DFT results

Cs2BaCd2Se4 in C2/m, Sb substituting for Se (3-fold site), 1 in 12 by MS1 (remark: doubtful: it includes the strain energy of another functional's geometry) → substitutional energy 2.35 eV
copper indium oxide Cu6InO8 in Fm-3m, cadmium-for-indium substitution, 1 in 4 by PBEsol → substitutional energy 2.09 eV
sodium cobalt tin oxide Na2CoSnO4 in P2/m, nitrogen-for-oxygen substitution (3-fold site), 1 in 16 by r2SCAN+rVV10 (remark: doubtful: it includes the strain energy of another functional's geometry) → substitutional energy 4.18 eV
Ga2Al2AsSb3 in Pm, Te substituting for As (next to 1 Al and 3 Ga), 1 in 4 by r2SCAN (remark: doubtful) → substitutional energy 0.77 eV
beta-ZrSi in Cmcm, zinc-for-silicon substitution, 1 in 12 by r2SCAN+SOC → substitutional energy 0.77 eV
titanium nickel silicide Ti3Ni2Si4 in C2/m, iron-for-nickel substitution, 1 in 8 by optPBE-vdW (remark: doubtful: it includes the strain energy of another functional's geometry) → substitutional energy 0.30 eV
cesium europium fluoride CsEuF3 in Pm-3m, calcium-for-europium substitution, 1 in 8 by HSE06 (remark: doubtful: it includes the strain energy of another functional's geometry) → substitutional energy -0.50 eV
intermetallic MgCo6Zn6 in C2/m, rhodium-for-cobalt substitution (site 1 of 2), 1 in 12 by HSE06 (remark: doubtful: it includes the strain energy of another functional's geometry) → substitutional energy -0.83 eV
intermetallic Mg5Pd2Cu in Pbam, aluminum-for-magnesium substitution (13-fold site), 1 in 20 by PBEsol → substitutional energy -0.44 eV
kesterite ZnCu2GeTe4, scandium-for-copper substitution (site 2 of 2), 1 in 8 by HSE06 → substitutional energy -0.79 eV
intermetallic Y2Ir3Rh in R-3m, gold-for-rhodium substitution, 1 in 4 by PBEsol → substitutional energy 0.45 eV
B11 TiAu in P4/nmm, Mg substituting for Ti, 1 in 16 by r2SCAN+SOC (remark: doubtful: it includes the strain energy of another functional's geometry) → substitutional energy 0.85 eV